PBEsol predicts that ordered Mg₀.₈Zn₀.₂O (C2/m) has a CBM effective mass of 0.32 mₑ.
SCAN gives a (112̄0) thin film of InN (indium mononitride) (thickness ≈ 7 Å) a CBM depth below vacuum of 4.90 eV.
PBEsol predicts that a (100) slab of InBAlAs₃ (Imm2) (7.6 Å thick) has an electron work function of 4.57 eV.
revPBE+D3(BJ) gives β-gallium monosulfide a CBM effective mass of 0.56 mₑ.